DFT results

Al4 O7 Sr1 (C2/c, monoclinic), (001) face, O-terminated, with O and O beneath, from the bulk band edges / DFT-HSE06 / electron affinity (EA) 1.60 eV
Cu2 Mg1 Y1 (P63/mmc, hexagonal), (10-11) face, Mg-terminated, with Y beneath / DFT-r2SCAN / work function Φ 3.09 eV
Bi2 O5 Sr2 (P21/m, monoclinic), N-on-O substitution, reduced coordinates (0.52, 0.25, 0.75), position 2e / r2SCAN with HSE06 band edges / 300 K emission peak width (FWHM) for capture of a CBM electron by the 0 charge state 0.47 eV
InTe-I, (110) face, terminated by a half layer of In, with Te beneath / r2SCAN+rVV10 / mean tensile surface stress (τ_11 + τ_22)/2 0.1 N/m